DFT results

FeCu$_3$Si$_6$N$_6$ in P$\bar{3}$1m, #162 | PBEsol | lowest optical phonon at the zone centre (negative if imaginary): -93.35 cm⁻¹
zinc-blende indium(III) antimonide, -1.2% [001] uniaxial strain | r2SCAN | density: 5.593 g/cm³ | mean distance to the nearest neighbour: 2.836 Å | shortest distance from In to its first shell of neighbours: 2.836 Å | longest distance from In to its first shell of neighbours: 2.836 Å | mean transverse strain: 0.460 % [experimental value: unstrained InSb (cubic, F-43m): density = 5.78 g/cm³]
TaNb$_2$Mn in Immm, #71 | HSE06 (remark: without LO-TO splitting) | highest zone-center phonon frequency: 282 cm⁻¹
Sr$_2$CdAsSb in Cmc2$_1$, #36, biaxial ε$_∥$ = +1.5%, (010) plane | HSE06 | computed band gap: 0.88 eV
PtAgCu in P3m1, #156 | rMS-RPBEl | formation energy: -0.04 eV per atom
PdSnSb$_2$ in Cmmm, #65 | LDA (remark: without LO-TO splitting) | highest zone-center phonon frequency: 190 cm⁻¹
Ag$_{10}$InSn in C2/m, #12 | optB88-vdW | density of states within about 0.4 eV of the Fermi level: 0.273 states/eV per atom
TiVNi$_6$ in Cmmm, #65 | r2SCAN+rVV10 | density of states within about 0.2 eV of the Fermi level: 0.658 states/eV per atom
Nb2PdSi2 in Immm, +1.5% uniaxial strain along [100] | HSE06 | density of states within about 0.2 eV of the Fermi level: 0.217 states/eV per atom | energy relative to the unstrained cell: 2.528 meV/atom | uniaxial stress, positive in tension: 3.589 GPa
YMn2Ga2C in P4/mmm, -3% uniaxial strain along [100] | MACE-MPA-0 (machine-learned potential) | volume: 14.2 Å³ per atom
Nb$_3$RuCN$_3$ in Pm, #6 | PBEsol | density of states within about 0.2 eV of the Fermi level: 0.416 states/eV per atom
Pb$_3$SnO$_6$ in R$\bar{3}$, #148, -1% [11$\bar{2}$0] uniaxial strain | r2SCAN | energy relative to the unstrained cell: 0.581 meV/atom | uniaxial stress, positive in tension: -1.282 GPa